Al2GaScN4 (Pmm2), +1.5% biaxial strain in the (001) plane; DFT (r2SCAN); length of lattice vector a 3.245 Å; lattice constant b 6.506 Å; length of lattice vector c 4.452 Å; ρ_calc 3.969 g/cc; mean nearest-neighbor separation 1.941 Å; shortest Al–neighbor distance in the first coordination shell 1.915 Å
NbTaTiC3 (P-3m1); DFT (r2SCAN); length of lattice vector a 3.133 Å; length of lattice vector c 15.32 Å; ρ_calc 9.123 g/cc; mean nearest-neighbor separation 2.204 Å